First-principles data

a-InGaZnO4 cooled at a rate of 3 × 10¹² K/s, O atom (neighbours Ga at 1.85 Å (which has 4 O), Ga at 1.88 Å (4 O), Ga at 1.89 Å (4 O)), no defects, quench #5, broadening = 1 eV, energy calibrated to expt. ZnO peak by r2SCAN with a full core hole (remark: such values missed their lab check; a learned potential made the glass) => O K-edge absorption onset at a cross section of 0.25 Mb 533.15 eV, E_centroid (O K-edge XAS, 528–548 eV) 538.85 eV, photon energy of the 1st of 2 absorption maxima at the oxygen K edge 534.8 eV, O K-edge photoabsorption peak location (no. 2 of 2) 538.1 eV
amorphous Ga-Zn oxide (Ga:Zn = 2:1), O atom (of a hydroxyl; neighbours Ga at 1.88 Å (which has 4 O), Ga at 1.88 Å (4 O); H at 1.015 Å; 1.01 Å from the defect) at interstitial H (charge +1; as a hydroxyl; nearest metals Ga at 2.4 Å, Ga at 2.6 Å, Zn at 2.6 Å, Ga at 2.6 Å and Zn at 3.2 Å), 1 eV broadening, energy scale calibrated to ZnO's measured peak by LAK with a full core hole on r2SCAN geometries (remark: such values missed their lab check; a learned potential made the glass) => O K-edge absorption onset at a cross section of 0.25 Mb 534.42 eV, E_centroid (O K-edge XAS, 528–548 eV) 539.75 eV, O K-edge XAS peak position (only peak) 539.3 eV
amorphous In-Ga oxide (In:Ga = 1:2), O atom (neighbours Ga at 1.83 Å (which has 4 O), Ga at 1.89 Å (4 O), In at 2.16 Å (4 O)), defect-free, quenched sample 4, 1 eV broadening, energy scale calibrated to ZnO's measured peak by r2SCAN with a full core hole (remark: such values missed their lab check; a learned potential made the glass) => O K-edge absorption onset at a cross section of 0.25 Mb 532.56 eV, E_centroid (O K-edge XAS, 528–548 eV) 538.31 eV, photon energy of the 1st of 3 absorption maxima at the oxygen K edge 534.5 eV, O K-edge photoabsorption peak location (no. 2 of 3) 536.6 eV, energy of the 3rd of 3 absorption maxima at the oxygen K edge 543.3 eV
amorphous In-Ga-Zn-O (In:Ga:Zn = 2:1:3), random O atom, free of defects by r2SCAN with a full core hole (remark: such values missed their lab check; a learned potential made the glass) => onset energy E_onset of the O K absorption edge at 0.25 Mb (average of the 5 sites with a first coordination shell of 2 In, 1 Ga and 1 Zn, 1 eV broadening, calibrated against the measured ZnO peak) 532.16 eV, O K-edge XANES onset at 0.25 Mb (mean of the 8 sites with 2 In and 2 Zn nearest neighbours, broadened by 1 eV, energy scale aligned to the measured ZnO peak) 531.71 eV, O K-edge XANES onset at 0.25 Mb (mean of the 6 sites with 3 In and 1 Zn nearest neighbours, broadened by 1 eV, energy scale aligned to the measured ZnO peak) 531.72 eV, onset energy E_onset of the O K absorption edge at 0.25 Mb (average of the 4 sites with a first coordination shell of 1 In, 1 Ga and 1 Zn, 1 eV broadening, calibrated against the measured ZnO peak) 531.94 eV, onset energy E_onset of the O K absorption edge at 0.25 Mb (average of the 11 sites with a first coordination shell of 1 In, 1 Ga and 2 Zn, 1 eV broadening, calibrated against the measured ZnO peak) 532.40 eV, O K-edge XANES onset at 0.25 Mb (mean of the 4 sites with 1 In and 3 Zn nearest neighbours, broadened by 1 eV, energy scale aligned to the measured ZnO peak) 531.90 eV
amorphous In-Ga-Zn-O (In:Ga:Zn = 1:4:1), O atom (neighbours Ga at 1.83 Å (which has 4 O), Ga at 1.92 Å (5 O), Ga at 1.94 Å (5 O)), no defects, quench #3, broadening = 1 eV, energy calibrated to expt. ZnO peak by r2SCAN with half a core hole (remark: such values missed their lab check; a learned potential made the glass) => O K-edge absorption onset at a cross section of 0.25 Mb 532.78 eV, E_centroid (O K-edge XAS, 528–548 eV) 539.70 eV, photon energy of the 1st of 4 absorption maxima at the oxygen K edge 534.7 eV, O K-edge photoabsorption peak location (no. 2 of 4) 538.1 eV, energy of the 3rd of 4 absorption maxima at the oxygen K edge 542.5 eV, location of the 4th of 4 maxima in the O K-edge absorption cross-section 546.3 eV
Ga-Zn-O in the amorphous phase (Ga:Zn at. ratio 5:1), O atom (neighbours Ga at 1.80 Å (which has 4 O), Ga at 1.83 Å (4 O), Zn at 2.03 Å (5 O)), no defects, quench #7, broadening = 1 eV, energy calibrated to expt. ZnO peak by LAK with a full core hole on r2SCAN geometries (remark: such values missed their lab check; a learned potential made the glass) => O K-edge absorption onset at a cross section of 0.25 Mb 532.45 eV, E_centroid (O K-edge XAS, 528–548 eV) 539.19 eV, photon energy of the 1st of 2 absorption maxima at the oxygen K edge 534.5 eV, O K-edge photoabsorption peak location (no. 2 of 2) 538.2 eV
In-Ga-O in the amorphous phase (In:Ga at. ratio 1:5), O atom (neighbours Ga at 1.91 Å (which has 4 O), Ga at 2.00 Å (5 O), In at 2.18 Å (5 O), In at 2.33 Å (6 O)), no defects, quench #5, broadening = 1 eV, energy calibrated to expt. ZnO peak by r2SCAN with a full core hole (remark: such values missed their lab check; a learned potential made the glass) => O K-edge absorption onset at a cross section of 0.25 Mb 532.71 eV, E_centroid (O K-edge XAS, 528–548 eV) 538.37 eV, photon energy of the 1st of 4 absorption maxima at the oxygen K edge 534.3 eV, O K-edge photoabsorption peak location (no. 2 of 4) 536.4 eV, energy of the 3rd of 4 absorption maxima at the oxygen K edge 538.1 eV, location of the 4th of 4 maxima in the O K-edge absorption cross-section 542.2 eV
Ga-Zn-O in the amorphous phase (Ga:Zn at. ratio 1:5), O atom (neighbours Ga at 1.85 Å (which has 4 O), Zn at 1.93 Å (4 O), Zn at 1.96 Å (4 O); 3.1 Å from the defect) at an O vacancy (charge 0; the missing O was bonded to 4 Zn; nearest metals Zn at 1.6 Å, Zn at 1.7 Å, Zn at 1.9 Å, Zn at 2.4 Å and Zn at 3.1 Å), 1 eV smearing, energy calibration from the experimental ZnO peak position by r2SCAN with a full core hole (remark: such values missed their lab check; a learned potential made the glass) => O K-edge absorption onset at a cross section of 0.25 Mb 532.23 eV, E_centroid (O K-edge XAS, 528–548 eV) 538.58 eV, photon energy of the 1st of 2 absorption maxima at the oxygen K edge 534.7 eV, O K-edge photoabsorption peak location (no. 2 of 2) 545.7 eV
In2O3 with an amorphous structure, O atom (neighbours In at 2.17 Å (which has 5 O), In at 2.18 Å (6 O), In at 2.25 Å (6 O), In at 2.31 Å (7 O)), no defects, quench #6, broadening = 1 eV, energy calibrated to expt. ZnO peak by r2SCAN with half a core hole (remark: such values missed their lab check; a learned potential made the glass) => O K-edge absorption onset at a cross section of 0.25 Mb 531.30 eV, E_centroid (O K-edge XAS, 528–548 eV) 538.30 eV, photon energy of the 1st of 3 absorption maxima at the oxygen K edge 533.4 eV, O K-edge photoabsorption peak location (no. 2 of 3) 539.4 eV, energy of the 3rd of 3 absorption maxima at the oxygen K edge 547.0 eV
amorphous In-Ga-Zn-O (In:Ga:Zn = 1:2:1), O atom (neighbours Ga at 1.90 Å (which has 5 O), Ga at 1.92 Å (4 O), Zn at 2.08 Å (4 O), Zn at 2.31 Å (4 O)), quenched structure 8 without defects, reorganized into a lower-energy form, spectrum broadened by 1 eV, energy scale aligned using the measured ZnO peak by LAK with a full core hole on r2SCAN geometries (remark: such values missed their lab check; a learned potential made the glass) => O K-edge absorption onset at a cross section of 0.25 Mb 532.57 eV, E_centroid (O K-edge XAS, 528–548 eV) 538.23 eV, photon energy of the 1st of 2 absorption maxima at the oxygen K edge 534.6 eV, O K-edge photoabsorption peak location (no. 2 of 2) 537.7 eV
amorphous In-Ga-Zn-O (In:Ga:Zn = 1:3:6), O atom (neighbours Zn at 2.03 Å (which has 4 O), Zn at 2.03 Å (4 O), In at 2.16 Å (6 O), In at 2.16 Å (5 O)), no defects, quench #6, broadening = 1 eV, energy calibrated to expt. ZnO peak by LAK with a full core hole on r2SCAN geometries (remark: such values missed their lab check; a learned potential made the glass) => O K-edge absorption onset at a cross section of 0.25 Mb 531.89 eV, E_centroid (O K-edge XAS, 528–548 eV) 538.09 eV, photon energy of the 1st of 3 absorption maxima at the oxygen K edge 533.3 eV, O K-edge photoabsorption peak location (no. 2 of 3) 537.4 eV, energy of the 3rd of 3 absorption maxima at the oxygen K edge 544.7 eV
Ga2O3 with an amorphous structure, O atom (neighbours Ga at 1.79 Å (which has 4 O), Ga at 1.82 Å (5 O)), no defects, quench #6, broadening = 1 eV, energy calibrated to expt. ZnO peak by LAK with a full core hole on r2SCAN geometries (remark: such values missed their lab check; a learned potential made the glass) => O K-edge absorption onset at a cross section of 0.25 Mb 531.82 eV, E_centroid (O K-edge XAS, 528–548 eV) 538.51 eV, O K-edge XAS peak position (only peak) 536.1 eV